## rock-salt vanadium monocarbide [#225]
revPBE results
DOS within ~0.2 eV of E_F: 0.548 states/eV per atom
mean Fermi velocity ⟨v_F⟩: 4.763 10⁵ m/s

## face-centered cubic gold
GGA-PBEsol results
DOS within ~0.2 eV of E_F: 0.284 states/eV per atom
mean Fermi velocity ⟨v_F⟩: 13.34 10⁵ m/s

## YScInN3 [P3m1], Sr substituting for Sc, 1 in 4
mBJ results
remark: doubtful
net spin magnetic moment per cell: 1 μ_B

## orthorhombic Ge2PdSi3W3 [#42]
PET-MAD-S 1.6 (machine-learned potential) results
Voigt–Reuss–Hill shear modulus: 93.43 GPa
Young's modulus (Voigt–Reuss–Hill average): 242.5 GPa
highest zone-center phonon frequency of the computed cell: 312.2 cm^-1

## rock-salt erbium phosphide, (001) facet, 5.6 Å film
GGA-PBEsol results
remark: not the ground state
average nearest-neighbor distance: 2.778 Å
film thickness t from the outermost nuclear positions: 2.930 Å
closest atom–atom distance: 2.778 Å

## monoclinic SSb4Se2Te3 [#8]
PBE+D3(BJ) results
mean atomic volume: 28.4 Å³/atom

## trigonal Ga2In3La3Tl [#143]
GGA-PBE results
unit-cell parameter a: 7.862 Å
lattice parameter c: 4.610 Å

## Ba2SrCaZr4O12 [I4/mmm]
r²SCAN results
remark: doubtful
direction-averaged hole mass m_h (harmonic mean): 1.293 mₑ

## Al4PAs3 [Amm2], Hg substituting for Al (next to 2 As and 2 P), 1 in 32
DFT-LDA results
remark: doubtful: it includes the strain energy of another functional's geometry
ΔE_sub: 1.97 eV

## Fe3NiB2 [Fmm2], (110) surface, 3.6 Å film
GGA-PBEsol results
work function φ: 4.52 eV

## luzonite-type Ga3InP4, Zn_Ga, 1 in 12
MACE-MPA-0+D3(BJ) (machine-learned potential) results
ΔE_sub: 0.20 eV

## Pt4CuAl10 [I4/mmm], neutral Al vacancy (site 1 of 3), 30-atom cell, from the pure elements
PET-MAD-S 1.6 (machine-learned potential) results
energy of formation: 2.56 eV

## CaMnBi2 [P4/nmm], (100) surface, 9.0 Å film
GGA-PBE results
remark: not the ground state
magnetic moment per atom: 0.74 μB per atom

## trigonal HfPtSe3Te [#156], Ti_Hf, 1 in 4
PBE+D3(BJ) results
ΔE_sub: 0.80 eV

## hexagonal close-packed metallic lithium
GGA-PBEsol results
computed electronic band gap: 0.00 eV
lab value: Li (phase not stated): band gap = 0 eV (a metal, no gap)

## trigonal AsIn3NSb [#156]
SevenNet-0 (machine-learned potential) results
second-order elastic constant C44: 9.00 GPa
Hill-averaged Poisson ratio: 0.408
Vickers hardness H_V from an empirical formula: 1.511 GPa
speed of sound (longitudinal, polycrystalline): 3.318 km/s
polycrystalline shear wave velocity: 1.310 km/s
θ_D from elastic constants: 148.5 K